First-principles data

- substitutional Ni on the Pd site in a freestanding pentagonal PdSe₂ monolayer: HSE06 hybrid DFT (remark: a charge is only barely stable; such values missed their lab check) charge-state transition level (0/-1) referenced to the VBM 2.19 eV, charge-state transition level (0/-1) under the CBM 0.03 eV, vacuum-referenced (0/-1) charge transition level -3.79 eV